Simulation summary

compound	symmetry	system	method	result
titanium monotelluride	P4/nmm	freestanding sheet, layer count 2	r²SCAN+D3(BJ)	density of states within about 0.2 eV of the Fermi energy 0.750 states/eV per atom
AgSnMnTe3	P21/m	(100)-oriented surface, thickness t = 15.1 Å	HSE	density of states within about 0.2 eV of the Fermi energy 0.238 states/eV per atom; spin polarization near the Fermi level 82.04 %; largest local magnetic moment (spin contribution) 4.356 Bohr magnetons
Pt2Pd7	P-62m	(10-10)-oriented surface, thickness t = 19.7 Å	mTASK	density of states within about 0.2 eV of the Fermi energy 1.832 states/eV per atom
TiPtAu	-	(001)-oriented film, film thickness ~8 Å, plane indexed on the ordered lattice, Ag replacing the outermost Au atoms	DFT-LDA	density of states within about 0.2 eV of the Fermi energy 1.020 states/eV per atom